Computed values

r2SCAN run on low-density a-InGaZnO4 (ρ = 5.24 g/cm³), Zn atom (bonded to 5 O at 1.91 to 2.21 Å), defect-free quenched configuration #1 (remark: such values missed their lab check; a learned potential made the glass) finished: electric quadrupole interaction constant C_Q(⁶⁷Zn) = -27.6 MHz, asymmetry parameter of the nuclear quadrupole interaction = 0.86
PBE0-D3(BJ) run on gas-phase reaction SiH3Me → SiH2 + CH4 finished: imaginary frequency of the transition state (absolute value) = 1224 cm^-1, Si-H distance of the breaking bond at the TS = 1.511 Å, Si-C distance of the breaking bond at the TS = 2.243 Å, RTS(C-H) for bond formation = 1.516 Å
HSE06 ΔSCF on r²SCAN geometries run on amorphous mixed oxide of indium, gallium and zinc in the atomic proportions 4:1:1, O atom (of a hydroxyl; neighbours In at 2.18 Å (which has 6 O), In at 2.21 Å (6 O); H at 0.980 Å; 0.98 Å from the defect) at interstitial H (charge -1; as a hydroxyl; nearest metals In at 2.3 Å, Zn at 2.4 Å, In at 2.6 Å, In at 2.7 Å and In at 3.4 Å) (remark: a learned potential made the glass; it may ionize in a larger cell; metals trap two of the electrons, and in HSE06 such forms are almost never as stable as charge +1; includes a lasting rearrangement of the glass; without the cell's charged background, about 0.2 eV higher per unit of positive charge) finished: ΔEB(O 1s) with respect to the pristine-film O average = 0.86 eV
r²SCAN+rVV10 run on H-covered Si(001)-2×1, with one P atom as the first atom's partner in its dimer, reaction H* + H* → H2(g) (recombinative desorption) at neighbouring atoms of two dimers in one row (Si-H and Si-H), no H on P, 2.36 nm² cell (remark: this method missed its lab check on barriers) finished: activation energy Ea = 2.34 eV, reverse reaction barrier relative to the adsorbed product state = 0.06 eV, overall barrier height, largest energy difference between any state and a later, higher one, counting desorption = 2.34 eV
ωB97X-D3(BJ) run on transition state of the gas-phase ligand exchange Ru(Me-amd)2(CO)2 + BH3 → RuH(Me-amd)(CO)2 + BH2N(C(CH3)(NCH3))(CH3), singlet path, step 1 of 2; Me-amd: N,N'-dimethylacetamidinate finished: Ru-N internuclear distance for the bond broken in going from reactants to products = 2.08 Å, Ru-N MBO (bond broken on reaction) = 0.66, B-H internuclear distance for the bond broken in going from reactants to products = 1.23 Å, B-H MBO (bond broken on reaction) = 0.92, d(Ru–H) for the bond formed by the reaction = 2.55 Å, Ru-H Mayer bond order (bond formed by the reaction) = 0.04
r²SCAN+rVV10//rev-vdW-DF2 run on NH3* on Si-terminated IrSi(011) (axis setting b < a < c), slab cell with a surface area of 1.57 nm² (remark: not checked against measurements; the program warned about an electronic state) finished: E_ads per adsorbate at 5.1 nm⁻² (average, negative = bound) = -0.90 eV
RPBE//r²SCAN+rVV10 run on F-covered Ru(0001) at a coverage of 11.9 F atoms/nm², starting from the clean surface, removal of one surface atom as RuF(g), 0.76 nm² slab cell (remark: not checked against measurements; an upper bound) finished: lowest removal energy found among the sites, with any ligands supplied by the surface = 5.47 eV
transition-state theory on optB88-vdW//r²SCAN+rVV10 run on AlN(0001) terminated by 75% Al-NH2 and 25% Al-NH3, following the surface step N-H(s) + MoO2Cl2 → N-MoO2Cl(s) + HCl, H2 adsorbed, A = 1.00 nm², P = 10 Pa (remark: not checked against measurements; the polar slab has an unscreened field; the precursor's own reaction is doubtful; the reference surface relaxed to a lower form) finished: log10 θeq of the intact molecule at 250 °C, neglecting reactions = -7.1
r2SCAN run on wurtzite ZnO (P63mc), N on O's site, charge -1, atom: O with 4 Zn at 1.95 to 2.02 Å, 3.2 Å from the defect finished: QTAIM atomic charge of O in the ground state = -1.28 e, Bader charge difference Δq of O (defective minus pristine crystal) = -0.01 e
rev-vdW-DF2 run on NH3* ⟶ NH2* + H* at the Si-terminated (011) facet of RhSi (MnP structure type, lattice constants b < a < c) (remark: not checked against measurements) finished: surface reaction energy ΔE, each adsorbate in its own cell = -0.02 eV
RPBE on rescaled PBEsol geometries run on RuAl (Pm-3m), step along [1-11] on the (110) surface, unreconstructed, one layer high, from the vicinal (4 3 -1) surface with terraces 8.5 Å wide (remark: such dipoles came out smaller than the few measured ones) finished: dipole moment per step-edge period μ_step (positive for a work function decrease) = 0.080 D
ωB97M-V//ωB97X-D3(BJ) run on gaseous W(CO)4(PF3)⁻, anion of: tetracarbonyl(trifluorophosphine)tungsten finished: ground-state multiplicity = 2
r²SCAN+rVV10 run on Ru(EtCp)2 adsorbed on bare W(110), molecular adsorption, coverage 0.88 nm⁻² (remark: partly dissociated, with a bond stretched by over 18%) finished: deformation energy of the surface = 0.47 eV, adsorbate distortion energy = 7.62 eV, E_int between the deformed adsorbate and surface = -11.77 eV, nonlocal dispersion contribution to the adsorption energy = -1.38 eV
TASK run on oxygen vacancy with 2 incorporated hydrogen atoms near the interface of amorphous HfO2 on amorphous InGaZn4O7, 0.6 Å into the a-InGaZn4O7 from interface 1 (remark: one site in one model; shallow levels aren't counted; the passivant doesn't stay bonded at the defect; a nearby site is lower; a lower state of another sort isn't counted) finished: preferred charge state for a Fermi level at the valence band top of amorphous InGaZn4O7 = 4 e, thermodynamically stable charge state for EF at the a-InGaZn4O7 CBM = 2 e
r²SCAN with semicore states run on amorphous mixed oxide of indium, gallium and zinc in the atomic proportions 4:2:3, O atom (bonded to 1 In and 2 Ga at 1.83 to 2.26 Å), defect-free quenched configuration #3 (remark: such values missed their lab check; a learned potential made the glass) finished: nuclear quadrupole coupling constant C_Q of ¹⁷O = 5.61 MHz
PW6B95-D3(BJ)//ωB97X-D3(BJ) run on an intermediate of the gas-phase oxidative addition Rh(MeCp) + H2 → RhH2(MeCp), triplet, with both the old and the new bonds (remark: not checked against measurements) finished: enthalpy change from the free reactants at 298 K = -68.9 kJ/mol